Ni2AsSb (space group P-6m2) / GGA-PBEsol / mean density of states in a window of roughly ±0.2 eV centred on EF: 0.527 states/eV per atom / mean Fermi velocity ⟨vF⟩: 5.775 10⁵ m/s